Calculated properties

pristine Si(001)(2×1), band of the Si-Si stretch of SiH2 bonded to C and Si (mixed with the motion of the slab's own bonds; one mode per cell) at the reacting site after the step SiH3CH3(g) → SiH2CH3* + H* (at the two atoms of one dimer (bare Si and bare Si)), 2.4 nm² cell
functional: rev-vdW-DF2
remark: the product may have lower forms
vibrational frequency in the harmonic approximation: 450 cm-1

trimethylsilylated α-cristobalite SiO2(101) (2.4 OSiMe3/nm², 2.4 OH/nm²), band of the rock of CH3 bonded to Si (mixed with the antisymmetric Si-C stretch of CH3 bonded to Si; skeletal bend at Si bonded to three C and O; the 2nd highest in wavenumber of 3 such; 8 modes per cell), 1.6 nm² cell
functional: r2SCAN+rVV10
remark: such values missed their lab check in r2SCAN+rVV10; one of several forms of this termination
ω_harm (intensity-weighted mean): 765 cm-1
harmonic frequency with H replaced by D: 624 cm-1